Calculated properties

[HSE06 + SOC] Li3Ba2NbN4 (C2/c), holes: Seebeck coefficient α for a doping density of 1e+18/cm³ at 300 K = 723 μV/K, Seebeck coefficient α for a doping density of 1e+19/cm³ at 300 K = 525 μV/K, Seebeck coefficient α for a doping density of 1e+20/cm³ at 300 K = 328 μV/K, Seebeck coefficient α for a doping density of 1e+21/cm³ at 300 K = 145 μV/K